Computed values

[PBE+D3] Au5CuSn6 (No. 164), -0.8% biaxial strain in the (0001) plane: density of states within about 0.4 eV of the Fermi level = 0.333 states/eV per atom
[PBE] Co3PtGeSi3 (No. 146), -1.2% biaxial strain in the (0001) plane: lattice constant a = 6.385 Å, lattice constant c = 8.184 Å, density = 9.116 g/cm³, mean distance to the nearest neighbour = 2.374 Å, shortest distance from Co to its first shell of neighbours = 2.358 Å, longest distance from Co to its first shell of neighbours = 2.891 Å